Compound; Functional; Incremental adsorption energy of O from 1/2 to 1 ML coverage [eV]
O/Al(111) (ε = -4.8%); RPA (GPAW, cutoff ev: 600, free layers: 2, k points: 12, layers: 4); -4.43